Simulation summary

We ran PBEsol on Sn₂Zr₅HfGe [Amm2, #38] and found that its formation energy is -0.65 eV/atom.
We ran SevenNet-0 (machine-learned potential) on PdMn₃Ti₄ [P4/mmm, #123] and found that its volume is 13.8 Å³/atom.
When Al₄PAs₃ [P3m1, #156] is calculated with HSE06, the theoretical smallest direct gap is 2.555 eV and the hole mass (harmonic mean over directions) is 0.333 m_e.
We ran HSE06 on InAg₂MgBa [I4̄m2, #119] (remark: doubtful: it includes the strain energy of another functional's geometry) and found that its formation energy is -0.28 eV/atom.
When Ga₂Pd₉NiMn₂ [Cm, #8] (close pair) is calculated with r2SCAN (remark: doubtful), the net spin moment of the cell is 19.64 μB and the interaction energy of the pair (negative for attraction) is -0.001 eV.
When Al₂NiTa(110) surface [P4/mmm, #123] (4.0 Å film) is calculated with LDA, the work function is 4.55 eV.
We ran r2SCAN on the (010) surface of BaN3Cl [P21/m] (6.7 Å film) and found that its ionization potential is 5.57 eV.
When LiSnBr3 [R3c] is calculated with PBEsol, the volume is 28.3 Å³/atom.